Sc2Co5NiB4 [Cmmm, orthorhombic] by DFT (PBEsol) => bulk modulus B 240 GPa
ordered AlP0.5Sb0.5 [R3m, rhombohedral], fixed Ga2PSb cell by r2SCAN meta-GGA => average nearest-neighbor distance 2.443 Å, mean Al-site bond distance (CN = 4) 2.517 Å
MgLaScCd [F-43m, cubic], [100] axis strained uniaxially by +1% by r2SCAN meta-GGA => softest optical mode frequency at q = 0 (negative if unstable) 95.41 1/cm
La3P2 [C2/m, monoclinic] by HSE06 hybrid DFT => computed band gap 0.00 eV
Sr3SSe2 [P-3m1, trigonal] by DFT-LDA => elastic tensor component C13 37.13 GPa, elastic tensor component C33 83.89 GPa, elastic tensor component C44 43.91 GPa, VRH Poisson's ratio 0.241, isotropic aggregate V_P 4.631 km/s, polycrystalline shear wave velocity 2.704 km/s
GaAl6P7 [R3m, rhombohedral], fixed GaAl6As7 cell by M06-2X => computed minimum vertical band gap 4.765 eV
BaO4Br2 [Ccce, orthorhombic] by DD-RSH-CAM => computed minimum vertical band gap 5.705 eV
BaSrCrTaO6 [F-43m, cubic], pressurized to 2 GPa by HSE06 hybrid DFT (remark: not the ground state) => magnetization M 0.30 Bohr magnetons per atom